formula & symmetry & theory & result \\
\hline
HgNiGe2O6 & C2/c & r²SCAN+U & distance between the nearest germanium and oxygen atoms 1.74 Å; distance between the nearest nickel and oxygen atoms 2.03 Å; distance between the nearest mercury and oxygen atoms 2.18 Å \\
Rb2DyAcSe4 & P2/m & r²SCAN+rVV10 & distance between the nearest dysprosium and selenium atoms 2.90 Å; distance between the nearest actinium and selenium atoms 3.08 Å; distance between the nearest rubidium and selenium atoms 3.38 Å \\
Ca2LaZn2Ga2 & R-3m & DFT (r2SCAN) & distance between the nearest zinc and gallium atoms 2.55 Å; distance between the nearest calcium and gallium atoms 3.14 Å; distance between the nearest lanthanum and zinc atoms 3.27 Å \\
GaCrTaO6 & P42nm & r²SCAN+U & distance between the nearest chromium and oxygen atoms 1.90 Å; distance between the nearest tantalum and oxygen atoms 1.95 Å; distance between the nearest gallium and oxygen atoms 1.96 Å \\
ScAu3 & Pmmn & DFT (r2SCAN) & first-neighbor distance r(Au–Au) 2.88 Å; distance between the nearest scandium and gold atoms 2.88 Å \\
K2RuONI5 & Pnma & r²SCAN+rVV10 & distance between the nearest oxygen and nitrogen atoms 1.15 Å; distance between the nearest ruthenium and nitrogen atoms 1.72 Å; distance between the nearest ruthenium and iodine atoms 2.73 Å; distance between the nearest potassium and iodine atoms 3.63 Å \\
Ta2Co21B6 & Fm-3m & DFT (r2SCAN) & distance between the nearest cobalt and boron atoms 2.06 Å; first-neighbor distance r(Co–Co) 2.32 Å; distance between the nearest tantalum and cobalt atoms 2.42 Å \\
Mg3RhGa & Cmcm & DFT (r2SCAN) & distance between the nearest rhodium and gallium atoms 2.46 Å; distance between the nearest magnesium and rhodium atoms 2.71 Å \\
Zr2Ni9Cu & P4/mmm & DFT (r2SCAN) & distance between the nearest nickel and copper atoms 2.46 Å; first-neighbor distance r(Ni–Ni) 2.46 Å; distance between the nearest zirconium and nickel atoms 2.60 Å \\
Ti5B2Bi & I4/mcm & DFT (r2SCAN) & first-neighbor distance r(B–B) 1.96 Å; distance between the nearest titanium and boron atoms 2.34 Å; distance between the nearest titanium and bismuth atoms 2.83 Å \\
Fe2Rh3Pd & P4/mmm & DFT (r2SCAN) & distance between the nearest iron and rhodium atoms 2.52 Å; distance between the nearest rhodium and palladium atoms 2.79 Å \\
NiSeO3·2H2O & P21/c & r²SCAN+U & distance between the nearest hydrogen and oxygen atoms 0.97 Å; distance between the nearest selenium and oxygen atoms 1.70 Å; distance between the nearest nickel and oxygen atoms 2.01 Å \\